Computed values

| Compound | Space group | Theory | Volume [Å³ per atom] |
|---|---|---|---|
| ordered In0.5Al0.5N | R-3m, No. 166 | DFT (r2SCAN) | 10.4 |